Calculated properties

- SnCr2TeO8 [Cmmm]: HSE06 (on a learned potential's structures, which DFT didn't relax again where its forces were small, with any size correction from that potential's own relaxations, and in HSE06's lattice) (remark: here with no correction for the supercell's size) HSE06 migration barrier of interstitial Cu along the lowest-energy path 1.202 eV
- Al2Ge2O7 [C2/c]: a search for hops corrected in HSE06 (with a learned potential, which alone relaxed some or all structures) HSE06 migration barrier of interstitial Cu along the lowest-energy path 0.409 eV